First-principles data

- GdCuAl4Ge2 (space group C2/m): r2SCAN meta-GGA net moment 0.9 μB per atom